Within r2SCAN+rVV10, C5H16ClN2O4PPd (P-1) is found to have a hole effective mass at 23° from [110] of 6.4 mₑ and a hole effective mass at 17° from [1$\bar{1}$0] of 17 mₑ.
monoclinic SnTcP$_{2}$O$_{8}$ (#12) was studied in DFT (r2SCAN), where its calculated energy band gap equals 1.85 eV.
cubic AlZnScLa (#216) was studied in DFT (r2SCAN), where its 5d-projected electron count per La site in the occupied bands equals 2.9, its centre of gravity of the occupied La 5d states with respect to the Fermi energy equals -1.97 eV, its 4f-projected electron count per La site in the occupied bands equals 0.2, its centre of gravity of the occupied La 4f states with respect to the Fermi energy equals -0.90 eV, its 3d-projected electron count per Sc site in the occupied bands equals 1.7 and its centre of gravity of the occupied Sc 3d states with respect to the Fermi energy equals -1.29 eV.
Within DFT (r2SCAN), LaRuGa2 (Pnma) is found to have a plasma frequency of 1.67 eV, a √⟨v_F²⟩ of 3.07 ×10⁵ m/s, an electrical resistivity times electron MFP of 59.4 ×10⁻¹⁶ Ω m², an ω$_{p}$,min of 1.10 eV, a ħω_p (max) of 2.35 eV and a ρ × λ (best axis) of 30.8 ×10⁻¹⁶ Ω m².
Within hybrid DFT (HSE06), cubic ordered Cs$_{0.5}$K$_{1.5}$O (#224) is found to have a calculated smallest valence-to-conduction band separation at the same k-point of 2.73 eV and a calculated band gap in the presence of spin-orbit coupling of 2.69 eV.
Within r2SCAN+rVV10, hexagonal LiAsF$_{6}$·3H$_{2}$O (#186) is found to have a density of states effective mass for electrons of 0.96 mₑ, an effective density of states at the conduction band edge at 300 K of 2.4e+19 cm^-3, an energy separation to the next conduction band of 0.80 eV, a hole effective mass m$_{p}$* of 3.5 mₑ, a DOS effective mass m*$_{DOS}$ (holes) of 9.5 mₑ and an effective valence band density of states (300 K) of 7.4e+20 cm^-3.
monoclinic Bi$_{2}$La$_{4}$PN$_{2}$ (#12) was studied in r2SCAN+rVV10, where its average interband ε₂ between 800 and 2500 nm equals 4.2.
rhombohedral RuSiP$_{3}$O$_{11}$ (#167) was studied in r2SCAN shifted to the HSE06 gap, where its calculated absorption onset relative to the band gap equals 0.05 eV, its direct-transition absorption onset at α = 10 × 10⁴ cm⁻¹ equals 5.41 eV, its α$_{dir}$(589 nm) equals 0.00 per μm and its ideal PCE at 0.5 μm absorber thickness (direct transitions only) equals 5.5 %.
Within DFT (r2SCAN), monoclinic AuCu (#12) is found to have a worst-axis ρ$_{0λ}$ of 11.5 ×10⁻¹⁶ Ω m².
hexagonal antiperovskite Ba$_{3}$SbN was studied in hybrid DFT (HSE06), where its calculated smallest valence-to-conduction band separation at the same k-point equals 1.43 eV, its calculated band gap in the presence of spin-orbit coupling equals 1.30 eV and its calculated direct band gap with SOC equals 1.30 eV.
Within DFT (r2SCAN), tetragonal FeMnTi$_{2}$ (#123) is found to have a wavelength of the reflectance dip of 650 nm and a dip reflectance of 51 %.
orthorhombic ordered Ba$_{0.75}$Sr$_{0.125}$Ca$_{0.125}$ (#38) was studied in DFT (r2SCAN), where its minimum strontium–calcium bond distance d$_{min}$ equals 4.22 angstrom, its minimum barium–calcium bond distance d$_{min}$ equals 4.23 angstrom and its Ba–Ba nearest-neighbor distance equals 4.25 angstrom.
tetragonal PtCoCaGe$_{2}$ (#119) was studied in DFT (r2SCAN), where its d ln M/d ln V equals 1.35 and its bulk modulus (K) equals 99.6 GPa.
Within r2SCAN+U, NaFe3V3O12 (P1) is found to have a minimum vanadium–oxygen bond distance d$_{min}$ of 1.62 angstrom, a minimum iron–oxygen bond distance d$_{min}$ of 1.87 angstrom and a minimum sodium–oxygen bond distance d$_{min}$ of 2.26 angstrom.
tetragonal In$_{7}$Ir$_{2}$Zr (#139) was studied in DFT (r2SCAN), where its optical dielectric constant (real part, 633 nm) equals 1.2 and its absorptive part ε$_{2}$ of the complex permittivity for 633 nm light equals 17.
Within DFT (r2SCAN), tetragonal CuSr$_{2}$PoO$_{6}$ (#87) is found to have a Cu magnetic moment of 0.68 μ_B.
Within DFT (r2SCAN), orthorhombic Au$_{6}$PdMg (#69) is found to have a Bader volume averaged over Mg sites of 5.6 Å3, a Bader volume averaged over Pd sites of 16.8 Å3 and a Bader volume averaged over Au sites of 19.0 Å3.
rhombohedral Bi (#166) was studied in r2SCAN+rVV10, where its 6s-projected local density of states at the Fermi level per eV per bismuth atom equals 0.010 and its 6p-projected local density of states at the Fermi level per eV per bismuth atom equals 0.064.
CePuAs2 (P4/mmm) was studied in r2SCAN+rVV10, where its worst-axis ρ$_{0λ}$ equals 77.8 ×10⁻¹⁶ Ω m².
Within r2SCAN+rVV10, Cs2ZnI2Br2 (Ama2) is found to have a 5p-projected electron count per Cs site in the occupied bands of 6.0, an occupied Cs 5p band centre relative to the VBM of -6.88 eV, a 3d-projected electron count per Zn site in the occupied bands of 10, an occupied Zn 3d band centre relative to the VBM of -5.49 eV, a 5p-projected electron count per I site in the occupied bands of 5.6 and an occupied I 5p band centre relative to the VBM of -0.68 eV.
orthorhombic Ag$_{3}$Tb$_{2}$CsSe$_{5}$ (#63) was studied in r2SCAN+rVV10, where its avg. Bader charge (Cs) equals 0.79 e, its avg. Bader charge (Ag) equals 0.25 e, its avg. Bader charge (Tb) equals 1.87 e and its avg. Bader charge (Se) equals -1.06 e.
hexagonal CrNbP (#189) was studied in DFT (r2SCAN), where its avg. Bader charge (Nb) equals 1.08 e, its avg. Bader charge (Cr) equals 0.53 e and its avg. Bader charge (P) equals -1.61 e.
Within DFT (r2SCAN), monoclinic Sr$_{2}$Zn$_{3}$P$_{2}$O$_{14}$Te$_{2}$ (#14) is found to have a conduction-band effective mass along b of 1.0 mₑ, an electron effective mass along the c axis of 1.6 mₑ and an electron m* (∥ a) of 2.8 mₑ.
Sr2Mg3H10 (C2/m) was studied in DFT (r2SCAN), where its first-order pressure coefficient of the electronic gap equals 5.8 meV/GPa, its calculated hydrostatic deformation potential of the gap (dE_g/dlnV) equals -0.26 eV, its calculated a$_{V}$ (lowest direct gap) equals -1.18 eV and its bulk modulus (K) equals 44.5 GPa.
Measurements on PbSe (Fm-3m) find a band gap of 0.27 eV (approximate). Measurements on PbSe (rocksalt, Fm-3m) find a smallest direct gap of 0.29 eV (300 K, direct). hexagonal PbSe (#194) was studied in r2SCAN+rVV10, where its calculated smallest valence-to-conduction band separation at the same k-point equals 0.29 eV and its calculated band gap in the presence of spin-orbit coupling equals 0.00 eV.
triclinic C$_{14}$H$_{28}$N$_{2}$O$_{6}$ (#2) was studied in r2SCAN+rVV10, where its atomic volume equals 7.8 Å^3/atom.
Within hybrid DFT (HSE06), YInVCl6 (P-31c) is found to have a maximum magnitude of the atomic-sphere moment μ(V) of 2.50 μ_B.
Within DFT (r2SCAN), NiPd2Cu6 (C2/m) is found to have a worst-axis ρ$_{0λ}$ of 15.8 ×10⁻¹⁶ Ω m².
monoclinic SnTiCsCl$_{6}$ (#5) was studied in hybrid DFT (HSE06), where its calculated energy band gap equals 2.75 eV.
tetragonal AlWIr$_{2}$ (#123) was studied in DFT (r2SCAN), where its ΔH$_{f}$ equals -0.66 eV per atom.
cubic BiGd (#225) was studied in r2SCAN+rVV10, where its max. atomic-sphere spin moment m$_{s}$ equals 7.10 μ_B.
Within DFT (r2SCAN), tetragonal CuNi$_{3}$Sc$_{4}$ (#123) is found to have a worst-axis ρ$_{0λ}$ of 17.0 ×10⁻¹⁶ Ω m².